When interstitial O at the (10 -6 -4 1)/(8 -6 -2 -9) asymmetric grain boundary (70°) of hcp Ru (ML-potential energy ranking 26 of 137 (1 = lowest energy), solute loading 0.99 atoms per nm²) is calculated with RPBE (remark: not checked against measurements), the impurity segregation energy from the most stable site in the ruthenium bulk (negative if the impurity is bound) is -1.80 eV.
We ran transition-state theory on ωB97M-V//r2SCAN+rVV10 on the reaction O-Ru(EtCp)* + N2H4 → O-Ru(NHNH2)* + EtCpH (co-reactant's ligand exchange; following O-H* + Ru(EtCp)(dmpd) → O-Ru(EtCp)* + Hdmpd; the grafted Ru is bonded to one O and one OH of the surface; dmpd = 2,4-dimethylpentadienyl) on α-cristobalite SiO2(101) terminated by 4.9 non-geminal single silanol groups per nm² (1.63 nm² surface cell) (remark: r2SCAN+rVV10 missed its lab check on barriers; a spin crossing wasn't calculated; the products lie above the transition state; the reference surface relaxed to a lower form) and found that its log10 of the rate constant in s⁻¹ from the adsorbed state at 100 °C is -13.9, its log10 of the rate constant in s⁻¹ from the adsorbed state at 200 °C is -8.4, its log10 of the rate constant in s⁻¹ from the adsorbed state at 300 °C is -4.8 and its log10 of the rate constant in s⁻¹ from the adsorbed state at 400 °C is -2.3.
When the aqueous conversion of [MoO2(C3H5O3)(OH)(H2O)] (distorted octahedral, singlet, ligand bound by 1 alcohol O and 1 carboxyl O, protonated at carboxyl O) to [MoO2(C3H5O3)(OH)] (trigonal bipyramidal, singlet, ligand bound by 1 alcohol O and 1 carboxyl O, protonated at carboxyl O) (balanced by liquid water; ligand, in any protonation state: L-lactate) is calculated with PBE0-D3(BJ)/SMD//B3LYP-D4 with no outer waters (remark: not checked against measurements), the change in standard Gibbs free energy at 25 °C is -6.8 kJ/mol.
When the gas-phase DEA channel RhCl(OH) + e⁻ → RhCl + OH⁻ is calculated with B2GP-PLYP-D3(BJ)//ωB97X-D3(BJ) (remark: not checked against measurements), the thermodynamic threshold energy at 0 K is 1.21 eV.
When the reaction MoF6 → MoF5* + F* on Cu2O(100) slab with 5.6 bridge-bonded OH per nm² (native Cu oxide model) (lateral cell area 1.43 nm², under 10 Pa of gas) is calculated with transition-state theory on rev-vdW-DF2//r2SCAN+rVV10 (remark: this method missed its lab check on sticking probabilities; a spin crossing wasn't calculated; a structure isn't fully relaxed; an electron probably moves on adsorption; the adsorbed molecule is an ion; with estimated vibrations), the log10 of the surface reaction rate constant relative to the adsorbed state, k in s⁻¹, T = 250 °C is 3.1.
When an O atom (bonded to 2 Ga at 1.93 to 2.00 Å, 1 Zn at 1.97 Å and 1 In at 2.36 Å; 2.4 Å from the defect's centre; 4.7 Å into the amorphous InGa3Zn2O8 from the interface) at an O vacancy (charge 0; 4.1 Å into the amorphous InGa3Zn2O8 from the interface) in a stack of amorphous HfO2 on an amorphous InGa3Zn2O8 substrate is calculated with PBEsol ΔSCF on HSE06 geometries (remark: atoms' shifts narrowly missed their lab check; one small model of the interface; includes a wider rearrangement of the stack), the O 1s binding energy shift relative to the average inside the defect-free amorphous InGa3Zn2O8 is 0.38 eV, the initial-state contribution to the O 1s core-level shift relative to the mean line position inside defect-free amorphous InGa3Zn2O8 is 0.66 eV and the final-state term in ΔE_B(O 1s), taking the interior mean of the defect-free amorphous InGa3Zn2O8 as zero is -0.28 eV.
When (001)-oriented polar orthorhombic Hf0.5Zr0.5O2 (space group Pca2_1) between short-circuited (110)-oriented tungsten electrodes (8 cation planes thick, ordered alloy, bcc W strained to fit the film, abrupt single-domain model, polarization counted from cubic fluorite, with Ti in place of all the outermost cations at its top interface, polarized toward the top interface) is calculated with r2SCAN+rVV10 (remark: not checked against measurements), the polarization along the film normal for the mid-film structure at zero electric field, with respect to cubic fluorite is 59.7 μC/cm², the D-field in the middle of the film is 60.5 μC/cm², the perpendicular strain ε_⊥ at the centre of the film, measured from bulk with the same in-plane lattice is -0.4 % and the bulk ⟨Δz⟩ (mean out-of-plane polar cation–anion offset) is 0.29 Å.
We ran r2SCAN meta-GGA on a Si monovacancy (VSi) in HfSiO4 (space group I4_1/amd) (net spin moment: 1 μB for charge -3, 0 μB for charge -4, metastable defect configuration for charge -4) (remark: one charge is never the lowest (negative U); such values missed their lab check) and found that its emission linewidth at 0 K for electron capture by the -3 charge state is 0.57 eV and its luminescence band width at 0 K for capture of a hole by the defect with charge -4 is 0.42 eV.
When complex formation in water (H2O2 + [WO3(O2)]²⁻ → [WO(O2)2(OH)2]²⁻) (ligand, in any protonation state: peroxide) is calculated with PBE0-D3(BJ)/SMD//B3LYP-D4 with 12 explicit outer waters (remark: not checked against measurements, and ωB97M-V/SMD's mean absolute error on binding constants is 1.8 log units), the log K value for the reaction at 25 °C is 1.4.
When an O atom (bonded to 2 In and 1 Ga; 2.86 Å from the defect) at interstitial H (charge -1; as H on metal; nearest metals In at 1.8 Å, Ga at 2.7 Å, Zn at 2.9 Å, Ga at 2.9 Å and In at 2.9 Å) in amorphous phase of InGaZnO4 (3 K/ps quench) is calculated with HSE06 on r2SCAN geometries (remark: such values missed their lab check; a learned potential made the glass; usually not the lowest form at this charge; includes a lasting rearrangement of the glass), the ¹⁷O quadrupolar coupling constant C_Q is 5.36 MHz.
We ran r2SCAN+rVV10 on the reaction O-H* + GaMe3 → O-GaMe2* + CH4 (GaMe3 = trimethylgallium) at a full inhibitor layer of (dimethylamino)trimethylsilane (bound by SiMe3(NMe2) + H* → SiC3H9* + C2H7N; 2.7 per nm²), less one molecule per cell, on amorphous Al2O3 with 7.2×10¹⁴ OH/cm² (1.11 nm² supercell) (remark: one patch of a glass that a learned potential made; the slab has a lower form) and found that its Bader charge of the reacting O atom at the transition state is -1.57 e, its Bader charge of the reacting H atom at the transition state is 0.47 e, its Bader charge of the reacting Ga atom at the transition state is 1.47 e and its Bader charge of the reacting C atom at the transition state is -0.51 e.
When gaseous AgBr (name: silver monobromide) is calculated with binary-encounter-Bethe (BEB) theory on Hartree-Fock orbitals with an ωB97M-V threshold (remark: not checked against measurements; its ionization threshold is unsure; Hartree-Fock's electronic state may differ from DFT's), the k_ion (Maxwellian electrons, k_BT = 2 eV) is 6e-16 m³/s, the k_ion (Maxwellian electrons, k_BT = 3 eV) is 3.9e-15 m³/s, the k_ion (Maxwellian electrons, k_BT = 5 eV) is 2e-14 m³/s and the k_ion (Maxwellian electrons, k_BT = 10 eV) is 8.6e-14 m³/s.
When non-polar orthorhombic (Pbcn) Hf0.5Zr0.5O2 with Si on 3.12% of the cation sites (stress-free, one quasi-random Zr16Hf15SiO64 cell) is calculated with DFT (PBEsol) (remark: not checked against measurements), the energy above the polar orthorhombic phase (Pca2_1) is 66.1 meV per formula unit.
We ran PBEsol ΔSCF on r2SCAN+rVV10 geometries on an O atom (bonded to C, and to 2 Mo of the surface) of intact adsorbed CoCp(CO)2 on Mo(110) surface with a 1/2 ML (2×1) oxygen overlayer in threefold sites (areal coverage of 0.89 per square nanometer) (remark: not checked against measurements) and found that its core-level O 1s binding-energy shift (relative to O bonded to C in gaseous CoCp(CO)2, after adding the adsorbate-free surface's work function) is -2.27 eV.
We ran B2GP-PLYP-D3(BJ)//ωB97X-D3(BJ) on the gas-phase dissociative ionization e⁻ + EtCHO → CH2CHO⁺ (rearranged) + CH3 + 2 e⁻ (parent molecule: propanal) (remark: this method's mean absolute error is over its lab check's limit) and found that its thermodynamic threshold energy at 0 K is 12.57 eV.
We ran DD-r2SCAN on a vacancy of O next to a vacancy of O in rhombohedral LaAlO3 (space group R-3c) (in its lowest form at each charge) (remark: rough, as the host's stress is far from linear; a doubtful electronic state; not checked against measurements) and found that its min eig(P_ij), elastic dipole tensor, q = +2, E_F − E_VBM = 0 (positive for expansion) is -3.3 eV, its elastic dipole P_mid (intermediate eigenvalue, positive for outward expansion of the crystal), charge +2, E_F = VBM is 0.4 eV and its maximum eigenvalue of the elastic dipole tensor P_ij for q = +2 and E_F = E_VBM (positive = expansive) is 2.0 eV.
When an O atom (neighbours Ga at 1.79 Å (which has 3 O), In at 2.12 Å (5 O), In at 2.22 Å (7 O); 2.72 Å from the defect) at an O vacancy (charge +1; the missing O was bonded to 2 Ga; nearest metals Ga at 1.7 Å, Ga at 1.9 Å, Ga at 2.6 Å, In at 3.3 Å and In at 3.6 Å) in indium gallium oxide (amorphous, 1 In per 2 Ga) is calculated with HSE06 on r2SCAN geometries (remark: a learned potential made the glass; this form is never the stable one in HSE06), the s-like net spin within the atom's PAW radius is 0.006 electrons and the n_p↑ − n_p↓ within the atomic PAW sphere is 0.072 electrons.
We ran PBEsol on HSE06 geometries on a Sn monovacancy (VSn) in rutile SnO2 (space group P4_2/mnm) (charge -3, spin 1/2, about C1 symmetry, nucleus: Sn with 6 O at 1.94 to 2.10 Å, 4.74 Å from the atom with the most spin) (remark: the isotropic part lacks core polarization) and found that its isotropic ¹¹⁹Sn hyperfine coupling constant A_iso is 33.2 MHz and its anisotropic part (A∥ − a)/2 of the ¹¹⁹Sn hyperfine interaction is -2.48 MHz.
When a Zn interstitial (Zn_{i}) in diamond (C) (charge state -1, 1 unpaired electron, free-carrier scattering neglected) is calculated with r2SCAN + T-matrix and Boltzmann transport (remark: this method missed its lab check on dopants that give free carriers; leaves out scattering by the defect's spin or reorientation), the κ_lat(300 K) at a defect concentration of 1×10¹⁷ cm⁻³ is 2310 W/m-K, the κ_L at 300 K with 1 × 10¹⁸ defects/cm³ is 2110 W/m-K, the lattice thermal conductivity at 300 K for a defect concentration of 1 × 10¹⁹ cm⁻³ is 1350 W/m-K and the lattice thermal conductivity κ_L (300 K, 1e20 defects/cm³) is 453 W/m-K.
We ran r2SCAN+rVV10 on the reaction RuO4 → RuO3* + O* (dissociative adsorption) on bare Cu(111) (0.88 nm² cell) (remark: not checked against measurements) and found that its ΔE_ads before reaction (negative if bound) is -3.62 eV and its best-site reaction energy, separated reactants to product (best of the sites found) is -3.25 eV.
When an adatom of Sb on free-standing monolayer 1T-PtSe2 is calculated with HSE06 hybrid DFT (remark: such sites, shapes and spins missed their lab check), the z(Sb) − z(outer atomic plane), charge state q = 0 is 1.29 Å, the q_Bader(Sb), charge state 0 is 0.66 e, the total spin moment, charge state -1 is 0.0 μ_B, the distance from Sb to the nearest Se atom, charge state q = -1 is 2.47 Å and the q_Bader(Sb), charge state -1 is 0.80 e.
We ran LAK on V2P (space group Pnma) (r²SCAN meta-GGA geometry, axes labelled c, a, b from longest to shortest) and found that its ⟨v_F⟩ is 3.49 ×10⁵ m/s.
We ran transition-state theory on ωB97M-V//r2SCAN+rVV10 on the reaction N-H* + MoO2Cl2 → N-MoO2Cl* + HCl (first ligand exchange) on AlN(10-10) surface terminated by one NH2 per top-layer Al and one H per top-layer N (0.93 nm² surface cell) (remark: r2SCAN+rVV10 missed its lab check on barriers; a lower path may exist; the products lie above the transition state) and found that its log10 of the rate constant in s⁻¹ from the adsorbed state at 100 °C is 3.1, its log10 of the rate constant in s⁻¹ from the adsorbed state at 200 °C is 5.2, its log10 of the rate constant in s⁻¹ from the adsorbed state at 300 °C is 6.6 and its log10 of the rate constant in s⁻¹ from the adsorbed state at 400 °C is 7.6.
We ran r2SCAN+rVV10 on P21/c-phase HfO2 with 6.25% of cation sites Y, 3.12% of cation sites Si and 1.56% of O sites vacant to compensate charge (relaxed lattice parameters and positions (zero stress), one Hf29Y2SiO63 SQS, no configurational averaging) and found that its average Z*_Born(Y) is 3.90 e, its average Z*_Born(Hf) is 5.09 e, its average Z*_Born(Si) is 3.97 e and its average Z*_Born(O) is -2.53 e.
When a (001) superlattice of rutile TiO2 and HfO2 (2 and 2 cation planes in turn, stress-free, space group I-4, the ideal rutile cell's axes a ≤ b) is calculated with PBEsol on r2SCAN+rVV10 geometries (remark: this method missed its lab check; functionals give different space groups), the ε_∞,aa is 5.87, the ε^∞_bb is 5.87 and the ε_∞ along c is 6.59.
We ran rev-vdW-DF2 on AlHCl adsorbed on Al-terminated Al3Ti(110) and found that its shortest adsorbate-to-substrate Al–Ti bond distance is 2.61 Å, its shortest Al-Al bond length at the adsorbate/surface interface is 2.64 Å, its shortest adsorbate-to-substrate H–Al bond distance is 1.75 Å, its Al-Cl bond length of the adsorbed species is 2.14 Å and its Al-H bond length of the adsorbed species is 1.81 Å.
We ran B2GP-PLYP-D3(BJ)//ωB97X-D3(BJ) on the gas-phase ion-pair formation e⁻ + ZrEtCl2 → ZrCl2⁻ + C2H5⁺ + e⁻ (remark: not checked against measurements) and found that its thermodynamic threshold energy at 0 K is 9.60 eV.
We ran HSE06 + Boltzmann transport with a constant mean free path on CaRu2Ge2 (space group I4/mmm) (r2SCAN structure) (remark: the same calculation in r2SCAN missed its lab check; so anisotropic that a polycrystal's value can lie far from the mean) and found that its ordinary R_H at 295 K (H ∥ a, low-field limit, negative if electron-like) is -16.3 ×10⁻¹⁰ m³/C, its low-field ordinary Hall coeff. (295 K, B ∥ c, n-type negative) is 4.67 ×10⁻¹⁰ m³/C and its direction-averaged initial slope dρ_H/dB of the ordinary Hall resistivity at 295 K (negative if electron-like) is -9.34 ×10⁻¹⁰ m³/C.
We ran ωB97M(2) with measured sublimation enthalpies on the reaction Rh(C2H4)2Cp(g) + 15/2 HCHO(g) → Rh(s) + 2 C2H4(g) + 15/2 CO(g) + 5 CH4(g) (remark: the same calculation in ωB97M-V missed its lab check) and found that its Δ_rH(298 K) is -5.06 eV.
We ran r2SCAN ΔSCF on r2SCAN+rVV10 geometries on a surface Al atom (bonded to 6 Ni and 2 Al, and to O of the adsorbate; 0.2 Å above the adsorbate-free surface's top heavy atom) beside intact adsorbed acetic acid on clean NiAl(110) surface (areal coverage of 1.08 per square nanometer) (remark: its lab check passed, but had no case like this; its calibration, in a metal, may not carry over; at best metastable, as a reacted form is lower) and found that its Al 2p3/2 core-level binding energy relative to E_F (calibrated against one experimental peak) is 72.93 eV.
When an In atom (with a share of the trapped electrons; neighbours O at 2.18, 2.19, 2.20 and 2.25 Å; nearest metal In at 3.04 Å; 2.29 Å from the defect) at interstitial H (charge -1; as a hydroxyl; nearest metals In at 2.3 Å, In at 2.6 Å, In at 2.7 Å, In at 2.8 Å and In at 3.0 Å) in amorphous-phase In2O3 is calculated with LAK ΔSCF on r2SCAN geometries (remark: not checked against measurements; a learned potential made the glass; it may ionize in a larger cell; metals trap two of the electrons, and in HSE06 such forms are almost never as stable as charge +1; includes a lasting rearrangement of the glass; without the cell's charged background, about 0.2 eV higher per unit of positive charge), the E_B(In 3d) − ⟨E_B(In 3d, defect-free film)⟩ is 0.05 eV.
When polar orthorhombic (Pca21) HfO2 with Ce on 18.8% of the cation sites (stress-free, one quasi-random Hf26Ce6O64 cell, uniform polarization reversal through the tetragonal structure) is calculated with r2SCAN+rVV10 (remark: this method missed its lab check; real films switch at far lower fields), the intrinsic coercive field for forward switching, from the steepest slope of the energy path is 10.7 MV/cm and the intrinsic coercive field from the maximum slope of the switching path, backward is 9.7 MV/cm.